{"compound": "InIr2O6", "space_group": "P21/m", "system": "interstitial Ga", "method": "r²SCAN", "effective volume of one added gallium atom [Å3]": 16.3, "net cell magnetic moment change ΔM for one added Ga atom [μ_B]": 1.01}
{"compound": "hexagonal Pt9Ga3B4 (20-21)", "space_group": "P-62c, hexagonal", "method": "r²SCAN", "surface energy [J m-2]": 1.55}
{"compound": "cubic MoZn7", "space_group": "Fm-3m, cubic", "method": "GGA-PBEsol", "total magnetic moment per atom [μB/atom]": 0.00}
{"compound": "orthorhombic MnFe6Si", "space_group": "Cmmm, orthorhombic", "method": "r²SCAN", "total magnetic moment per atom [μB/atom]": 1.24}
{"compound": "cubic CuAl5O8", "space_group": "F-43m, cubic", "method": "r2SCAN+rVV10", "rigidity modulus [GPa]": 93, "Young's modulus of elasticity [GPa]": 244}
{"compound": "BaCaSi", "space_group": "Pnma", "system": "interstitial N", "method": "r2SCAN, against HSE06's band edges", "defect acceptor level above the valence band edge [eV]": 0.35, "depth of the deepest CTL from the closest band edge [eV]": 0.32}
{"compound": "chalcopyrite MgSiAs2", "method": "the study of doping limits (r2SCAN, against HSE06's band edges)", "n-type doping limit below the conduction band minimum [eV]": 0.07, "p-type pinning level E_pin − E_VBM [eV]": 0.04, "larger of the n-type and p-type doping limits [eV]": 0.07}
{"compound": "D0a TiCu3 (021)", "method": "r²SCAN", "work function Φ [eV]": 4.42}
{"compound": "α-Zr", "space_group": "P63/mmc", "system": "(10-12) surface", "method": "r²SCAN", "work function Φ [eV]": 3.42, "measured": "Zr (P63/mmc): work function 4.12 eV (thermionic emission)"}
{"compound": "InZr4N3", "space_group": "P63/mmc", "system": "neutral N vacancy", "method": "r²SCAN", "total magnetic moment difference (cell with one vacancy minus perfect cell) [μ_B]": 0.00}
{"compound": "monoclinic Ga24ZrGe5O48 (101)", "space_group": "P2/m, monoclinic", "method": "r²SCAN", "surface energy [J m-2]": 0.85}
{"compound": "cubic Hf4Co7Ge6", "space_group": "Im-3m, cubic", "method": "r²SCAN", "cell volume per atom [Å3/atom]": 14.0}
{"compound": "orthorhombic Mn5Ir", "space_group": "Cmmm, orthorhombic", "method": "r²SCAN", "remark": "the magnetic order is undecided", "total magnetic moment per atom [μB/atom]": 0.50}
{"compound": "γ-InSe", "method": "rev-vdW-DF2", "formation energy per atom [eV/atom]": -0.49, "measured": "formation enthalpy -0.6115 eV/atom (rhombohedral, 298 K)"}
{"compound": "rhombohedral Ti3Ru4Si (01-15)", "space_group": "R-3m, rhombohedral", "method": "r²SCAN", "work function Φ [eV]": 3.93}
{"compound": "tetragonal Zr2Co2In", "space_group": "P4/mbm, tetragonal", "method": "r2SCAN+rVV10", "volumetric mass density [g/cm^3]": 8.00, "E_hull (compound itself excluded from the hull) [meV/atom]": 3, "cohesive energy [eV/atom]": 5.27, "density of states at the Fermi level [per eV per atom]": 0.73}
{"compound": "SrLaNi8B2", "space_group": "P6/mmm", "system": "(11-20) surface, no spin", "method": "r²SCAN", "work function Φ [eV]": 3.58}
{"compound": "orthorhombic Mn11Sb8", "space_group": "Pmn2_1, orthorhombic", "method": "r²SCAN", "cell volume per atom [Å3/atom]": 20.1}
{"compound": "rhombohedral Ag2TiTeO6", "space_group": "R3, rhombohedral", "method": "HSE", "calculated smallest direct gap [eV]": 2.68, "calculated electronic band gap Eg with SOC included [eV]": 2.60, "volumetric mass density [g/cm^3]": 6.07, "E_hull (compound itself excluded from the hull) [meV/atom]": -7}
{"compound": "Hf3InC2 MAX phase", "method": "r²SCAN", "cell volume per atom [Å3/atom]": 15.9}
{"compound": "SrAu3Al3", "space_group": "Pmmn", "method": "r²SCAN", "formation energy per atom [eV/atom]": -0.64}
{"compound": "rhombohedral CaHfN2", "space_group": "R-3m, rhombohedral", "method": "HSE", "total magnetic moment per atom [μB/atom]": 0.00}
{"compound": "HgZn3Te4", "space_group": "Pmn21", "system": "(100) surface", "method": "r²SCAN", "surface energy [J m-2]": 0.22}
{"compound": "CsAlTe3", "space_group": "P21/c", "method": "r2SCAN+rVV10", "rigidity modulus [GPa]": 6, "Young's modulus of elasticity [GPa]": 15}
{"compound": "trigonal Ge2Se3 (0001)", "space_group": "P-31m, trigonal", "method": "r2SCAN+rVV10", "surface energy [J m-2]": 0.12}
{"compound": "trigonal CdZn4Te5", "space_group": "P3m1, trigonal", "method": "r²SCAN", "total magnetic moment per atom [μB/atom]": 0.00}
{"compound": "hexagonal Zn2Ti3O8", "space_group": "P6_3mc, hexagonal", "system": "silver-for-titanium substitution (AgTi)", "method": "the study of a defect (r2SCAN, against HSE06's band edges)", "ΔHf of the defect at EF = E_VBM + Eg/2 in its most favorable growth limit [eV]": 2.61}
{"compound": "monoclinic InAsSe (100)", "space_group": "P2_1/m, monoclinic", "method": "r2SCAN+rVV10", "ionization potential [eV]": 5.40}
{"compound": "La2O2Te", "space_group": "I4/mmm", "method": "HSE06+D3", "calculated band gap [eV]": 2.89}
{"compound": "orthorhombic WCoSi", "space_group": "Pnma, orthorhombic", "method": "HSE", "calculated band gap [eV]": 0.00}
{"compound": "Ti6Ni16Si7 G-phase (111)", "system": "slab: large", "method": "r²SCAN", "F adsorption energy (r2SCAN) [eV]": -3.076}
{"compound": "rhombohedral Mg3Ta4O12F2", "space_group": "R-3m, rhombohedral", "method": "r²SCAN", "calculated band gap [eV]": 3.34}